{"compound": "InGaZnO₄ with an amorphous structure", "system": "O atom (bonded to 1 In, 1 Ga and 1 Zn; 2.80 Å from the defect) at an O vacancy (charge 0; the missing O was bonded to 1 In, 1 Ga and 2 Zn; nearest metals In at 1.7 Å, Zn at 1.9 Å, Zn at 2.1 Å, Ga at 2.6 Å and In at 3.3 Å)", "method": "HSE06 on r2SCAN geometries", "remark": "such values missed their lab check; a learned potential made the glass", "¹⁷O NMR quadrupolar coupling parameter C_Q [MHz]": 5.49}